Calculated properties

formula & space group & system & method & surface energy [J/m2] \\
\hline
InCu₃Au₄Sn₄(100) surface & C2/m & 13.2 Å film & DFT-PBEsol & 0.68 \\
Ba₂Ag₆As₅(101) surface & I4/mmm & 4.5 Å film & DFT-r2SCAN & 0.55 \\